Calculated properties

formula; case; method; remark; ¹⁷O quadrupole coupling constant (C_Q) [MHz]; quadrupolar asymmetry parameter ηQ
a-InGaZnO4 (cooling rate 3 K/ps); O atom (bonded to 2 Ga and 1 Zn at 1.82 to 2.00 Å), quenched sample no. 7, free of defects; r²SCAN; "such values missed their lab check; a learned potential made the glass"; 4.59; 0.44